Q: What does r²SCAN give for NiAlMo8Ti2 (P-1, no. 2)?
A: The lattice constant a is 5.053 Å, the lattice constant b is 6.372 Å, the lattice constant c is 6.846 Å, the density is 8.616 g/cm³, the mean distance to the nearest neighbour is 2.624 Å and the shortest distance from Al to its first shell of neighbours is 2.723 Å.

Q: What does PBEsol give for AlInNa2S4 (I-4, no. 82) (in the unit cell of Na2InAlSe4)?
A: The calculated smallest direct gap is 2.242 eV.

Task: estimate the r²SCAN result for Ga2Cu3Pt2 (R3m, no. 160) (+1.5% [0001] uniaxial strain).
Answer: volume 13.9 Å³/atom

Task: estimate the HISS+SOC result for body-centered cubic niobium ((110) biaxial strain, ε_∥ = +1.6%, ε_⊥ = 0).
Answer: density of states within about 0.2 eV of the Fermi level 1.244 states/eV per atom, mean Fermi velocity 6.515 10⁵ m/s, energy relative to the unstrained cell 12.00 meV/atom and mean in-plane stress, positive in tension 6.332 GPa

Task: estimate the PBEsol result for La6GaPb2 (Amm2) (remark: doubtful: it relaxed to a cell whose proportions differ from the given one's by over 8%).
Answer: formation energy -0.49 eV/atom

Q: What does RPA@r2SCAN give for CsNa2P (R3m)?
A: The formation energy is -0.39 eV/atom.

Q: What does Stillinger-Weber (force field) give for Zn3CdSe2Te2 (Pmm2, no. 25) (remark: without LO-TO splitting)?
A: The highest zone-center phonon is 314 cm-1.

Task: estimate the HSE06 result for bismuth tungstate (Aea2, no. 41) ((001) biaxial strain, ε = -4.5%).
Answer: electron effective mass 1.12 m_e

Q: What does PBEsol give for Al6Cu2CoIr (P3m1, no. 156)?
A: The volume is 14.5 Å³/atom.

Q: What does r²SCAN give for AlGaP2 (R3m, no. 160) (in the unit cell of GaAlAs2)?
A: The hole mass (harmonic mean over directions) is 0.250 m_e.

Q: What does MS0 give for Au6PtCd (I4/mmm, no. 139)?
A: The formation energy is -0.06 eV/atom.

Task: estimate the LDA result for Cu2BeGeO4 (I-4, no. 82) (remark: doubtful: it includes the strain energy of another functional's geometry).
Answer: formation energy -1.59 eV/atom

Q: What does LC-ωPBE give for SnHgLi2S2Te2 (C2, no. 5) (under +3.6% shear between [010] and [001])?
A: The calculated band gap is 6.35 eV.

Task: estimate the rev-vdW-DF2 result for Ti2HfS6 (C2/m, no. 12) (in the unit cell of HfZr2S6) (remark: doubtful).
Answer: electron effective mass 1.07 m_e

Q: What does SevenNet-l3i5 (machine-learned potential) give for AgNiNb6 (Pm-3, no. 200)?
A: The formation energy is 0.08 eV/atom.

Task: estimate the HSE06 result for Pb3Mg2Se3S2 (Imm2, no. 44) (+1.5% [100] uniaxial strain).
Answer: volume 25.1 Å³/atom